Simulation summary

When Ru_{Os} in OsRb2CsO4 (space group No. 119) (1-in-4 replacement) is calculated with MACE-MPA-0 (machine-learned potential), the substitution energy is 0.81 eV.

When S_{Se} (site 1 of 4) in Sn3ZrSe8 (space group No. 2) (1-in-16 replacement) is calculated with HSE (remark: doubtful: it includes the strain energy of another functional's geometry), the substitution energy is -0.07 eV.

When Ga substituting for Ge (site 5 of 5) in Ge5Si (space group P-1) (1 in 20) is calculated with HSE (remark: doubtful: it includes the strain energy of another functional's geometry), the substitution energy is 0.47 eV.

We ran SevenNet-0 (machine-learned potential) on Br_{O} in In3Sc9O2 (space group No. 164) (1-in-4 replacement) and found that its substitution energy is 5.20 eV.

We ran mBEEF on P_{N} (site 5 of 8) in ZnN6 (space group No. 1) (1-in-24 replacement) (remark: doubtful: it includes the strain energy of another functional's geometry) and found that its substitution energy is 0.60 eV.

We ran GGA-PBEsol on S_{Bi} in BiIn (space group No. 129) (1-in-16 replacement) and found that its substitution energy is -0.46 eV.

When Li_{Ge} in pyrite-type GeN2 (space group No. 205) (1-in-8 replacement) is calculated with r²SCAN, the substitution energy is 2.01 eV.

When Nb_{Sc} in GaPtSc (space group No. 187) (1-in-12 replacement) is calculated with GGA-PBEsol, the substitution energy is 1.23 eV.

We ran r²SCAN+D3(BJ) on Zn substituting for Au in Zr3Au2Al (space group Fd-3m) (1 in 8) and found that its substitution energy is 0.42 eV.

We ran r²SCAN+SOC on Zr_{Ca} in YCaS2 (space group No. 194) (1-in-8 replacement) (remark: doubtful: it includes the strain energy of another functional's geometry) and found that its substitution energy is 1.90 eV.

We ran PET-OMat-S (machine-learned potential) on Sn_{Ge} in Ir4La2GeAs3 (space group No. 115) (1-in-4 replacement) and found that its substitution energy is 0.93 eV.

When In_{Ga} (site 1 of 4) in AlGa2NP2 (space group No. 8) (1-in-12 replacement) is calculated with PET-MAD-S 1.6 (machine-learned potential), the substitution energy is 0.21 eV.

We ran WC on Zn_{Al} (site 2 of 3) in Al3InP4 (space group No. 6) (1-in-12 replacement) (remark: doubtful: it includes the strain energy of another functional's geometry) and found that its substitution energy is 1.46 eV.

When Au_{Lu} in VLuO4 (space group No. 15) (1-in-4 replacement) is calculated with GGA-PBEsol, the substitution energy is 11.33 eV.

When Pd substituting for Ti in rock-salt TiC (space group Fm-3m) (1 in 16) is calculated with r²SCAN, the substitution energy is 5.14 eV.

We ran GGA-PBEsol on Ag_{In} in In2Pt8P (space group No. 65) (1-in-6 replacement) and found that its substitution energy is 1.91 eV.

We ran PET-OMAD-S (machine-learned potential) on P_{As} in luzonite Cu3AsS4 (1-in-4 replacement) and found that its substitution energy is -0.63 eV.

We ran PET-OMat-S (machine-learned potential) on Zn_{Au} (next to 9 Au and 1 In) in InAu5 (space group No. 123) (1-in-20 replacement) and found that its substitution energy is -0.30 eV.

We ran HSE on Te substituting for Se (site 1 of 3) in a sheet of GaSe (1 in 18) and found that its substitution energy is 0.51 eV.

When As_{Si} (site 2 of 2) in 4H-SiC (space group No. 186) (1-in-16 replacement) is calculated with LDA, the substitution energy is 3.46 eV.

When Pb substituting for Ca in CaCu3Se3 (space group R-3) (1 in 4) is calculated with vdW-DF2 (remark: doubtful: it includes the strain energy of another functional's geometry), the substitution energy is 3.32 eV.

When Hg_{Al} in AlWNbC (space group No. 164) (1-in-8 replacement) is calculated with GGA-PBEsol, the substitution energy is 0.93 eV.

When Bi_{Se} in TiHf2S4Se2 (space group No. 164) (1-in-8 replacement) is calculated with r²SCAN+D3(BJ), the substitution energy is 2.80 eV.

When Pb substituting for Cu in Cu3Sn (space group P63/mmc) (1 in 18) is calculated with r²SCAN+SOC (remark: doubtful: it includes the strain energy of another functional's geometry), the substitution energy is 2.25 eV.

When Sn substituting for As (site 1 of 3) in In2Ga3As3Sb2 (space group Cm) (1 in 9) is calculated with GGA-PBEsol (remark: doubtful), the substitution energy is 0.89 eV.

When W_{Mo} in Al5Mo (space group No. 182) (1-in-6 replacement) is calculated with rVV10 (remark: doubtful: it includes the strain energy of another functional's geometry), the substitution energy is 0.48 eV.

We ran r²SCAN on N substituting for C (next to 2 Ti and 4 Zr) in ZrTi2C3 (space group I4/mmm) (1 in 15) and found that its substitution energy is -2.47 eV.

We ran vdW-DF2 on Ru substituting for Ta in β-Li3TaO4 (space group C2/c) (1 in 4) (remark: doubtful: it includes the strain energy of another functional's geometry) and found that its substitution energy is 7.32 eV.

When Ni_{Al} in Al2La3Mg (space group No. 123) (1-in-8 replacement) is calculated with GGA-PBEsol, the substitution energy is 0.43 eV.

When Pb_{Al} (next to 6 Al and 6 Mn) in Al2Mn (space group No. 63) (1-in-24 replacement) is calculated with LDA (remark: not the ground state; doubtful: it includes the strain energy of another functional's geometry), the substitution energy is 2.49 eV.

When Ni_{Si} in Al3Fe2Si (space group No. 227) (1-in-4 replacement) is calculated with r²SCAN, the substitution energy is 1.22 eV.

We ran r²SCAN+SOC on Mo_{Zr} in Zr2S (space group No. 194) (1-in-16 replacement) and found that its substitution energy is 2.32 eV.